1. (0001) face of beta-Si₃N₄ carrying 6.0 NH₂ sites and 6.0 NH sites per nm², loss peak (mostly the N-H stretch of weakly hydrogen-bonded NH bonded to two Si) in the infrared difference spectrum (after less before, reacting groups only, field normal to the surface, 20 cm-1 line width) of the step N-HfCl3* + NH3 → N-HfCl2(NH2)* + HCl (earlier: HfCl4 binds at N-H and loses Cl as HCl), 1.5 nm² cell: r2SCAN+rVV10 (remark: not checked against measurements; the product may have lower forms) integrated IR intensity of a single line as high as the loss peak, per cell 13 km/mol
2. otherwise clean Si0.75Ge0.25(001)-2×1, loss peak (mostly the Si-H stretch of SiH bonded to three Si) in the infrared difference spectrum (after less before, reacting groups only, field normal to the surface, 20 cm-1 line width) of the step Cl* + H* → HCl(g) (at neighbouring atoms of two dimers in one row (Si-Cl and Si-H)), 2.4 nm² cell: r2SCAN+rVV10 (remark: not checked against measurements; the product may have lower forms) integrated IR intensity of a single line as high as the loss peak, per cell 11 km/mol